DFT results

Formula  Case  Method  Remark  Result
perovskite SrTiO3 with 1 Zr for Ti in 4 formula units  (001) film clamped to the lattice of SrMoO3, space group P1, pseudocubic axes a ≤ b  LDA  not checked against measurements; for one orientation of the dopants; omits the quantum motion that keeps real SrTiO3 non-polar; includes local shifts around the defects  mean Ti polar displacement along the a axis 0.060 angstrom; average polar displacement of Ti along b 0.057 angstrom; mean Ti polar displacement along the c axis 0.072 angstrom
Sn-alloyed CaTiO$_{3}$ perovskite with 4 Sn on the Ti sublattice per 8 formula units  one SQS supercell relaxed to zero stress, P1 symmetry, pseudocubic a ≤ b ≤ c  LDA  not checked against measurements; includes local shifts around the defects  mean Ti polar displacement along the a axis 0.016 angstrom; average polar displacement of Ti along b 0.045 angstrom; mean Ti polar displacement along the c axis 0.041 angstrom
rutile TiO2 with 2 Al for Ti and 1 O vacancy in 8 formula units  lowest arrangement found, (001) film at -1% biaxial strain, space group Cm, the ideal rutile cell's axes a ≤ b  r²SCAN+rVV10  not checked against measurements; undoped rutile TiO2 comes out much too soft; includes local shifts around the defects  mean Ti polar displacement along the a axis 0.033 angstrom; average polar displacement of Ti along b 0.033 angstrom; mean Ti polar displacement along the c axis 0.044 angstrom; P$_{ion}$ (formal charges) 11.5 μC/cm²